{"formula": "amorphous HfO2 with 6.7×10¹⁴ OH/cm²", "case": "reaction MoO2Cl2 → MoO2Cl* + Cl* at a full inhibitor layer of acetylacetone (enol) (bound by Hacac + OH* → C5H7O2* + H2O; 3.3 per nm²), less one molecule per cell,, 1.19 nm² cell, gas at 10 Pa", "xc": "transition-state theory on rev-vdW-DF2//r2SCAN+rVV10", "remark": "not checked against measurements; from a constrained structure, not a true saddle; one patch of a glass that a learned potential made; the product can fall back, so it assumes a further step that takes 1 s; the top may be a constrained point on the way into the layer; with estimated vibrations", "log10 of the site-normalised net rate (s⁻¹) at 250 °C, parallel reactions not considered": -5.9, "log10 of the site-normalised net rate (s⁻¹) at 400 °C, parallel reactions not considered": -7.6, "log10 of the site-normalised net rate (s⁻¹) at 550 °C, parallel reactions not considered": -8.7}
{"formula": "amorphous SiO2 with 4.1×10¹⁴ OH/cm²", "case": "reaction Ru(tmm)(CO)3 → Ru(tmm)(CO)2* + CO (Ru(tmm)(CO)3 = tricarbonyl(trimethylenemethane)ruthenium) at a full inhibitor layer of (3-aminopropyl)triethoxysilane (bound by APTES + H* → SiC7H18NO2* + C2H6O; 1.4 per nm²), 1.45 nm² cell, gas at 10 Pa", "xc": "transition-state theory on r2SCAN+rVV10", "remark": "not checked against measurements; from a constrained structure, not a true saddle; one patch of a glass that a learned potential made; other bonds change too; the slab has a lower form; with estimated vibrations", "log10 of the site-normalised net rate (s⁻¹) at 150 °C, parallel reactions not considered": -21.3, "log10 of the site-normalised net rate (s⁻¹) at 250 °C, parallel reactions not considered": -17.6, "log10 of the site-normalised net rate (s⁻¹) at 350 °C, parallel reactions not considered": -15.0}
{"formula": "clean W(110)", "case": "reaction SiH(NMe2)3 → SiH(NMe2)2* + NMe2* (SiH(NMe2)3 = tris(dimethylamino)silane) at a full inhibitor layer of butanethiol (bound by BuSH → C4H9* + S* + ½ H2; 2.7 per nm²), 1.48 nm² cell, gas at 10 Pa", "xc": "transition-state theory on optB88-vdW//r2SCAN+rVV10", "remark": "not checked against measurements; an unconfirmed saddle; the inhibitors move aside, over an unknown barrier; the product can fall back, so it assumes a further step that takes 1 s; with estimated vibrations", "log10 of the site-normalised net rate (s⁻¹) at 150 °C, parallel reactions not considered": -21.3, "log10 of the site-normalised net rate (s⁻¹) at 250 °C, parallel reactions not considered": -20.5, "log10 of the site-normalised net rate (s⁻¹) at 350 °C, parallel reactions not considered": -20.0}
{"formula": "bare TiN(100)", "case": "reaction Ru(chd)(CO)3 → C9H7O3Ru* + H* (by C-H scission, on the surface's metal atoms; Ru(chd)(CO)3 = tricarbonyl(1,3-cyclohexadiene)ruthenium) at a full inhibitor layer of acetylacetone (enol) (bound by Hacac → C5H7O2* + ½ H2; 3.4 per nm²), 1.78 nm² cell, gas at 10 Pa", "xc": "transition-state theory on rev-vdW-DF2//r2SCAN+rVV10", "remark": "not checked against measurements; from a constrained structure, not a true saddle; its electronic state is in doubt; the final products' energy is unknown; with estimated vibrations", "log10 of the site-normalised net rate (s⁻¹) at 150 °C, parallel reactions not considered": -58.0, "log10 of the site-normalised net rate (s⁻¹) at 250 °C, parallel reactions not considered": -47.3, "log10 of the site-normalised net rate (s⁻¹) at 350 °C, parallel reactions not considered": -39.9}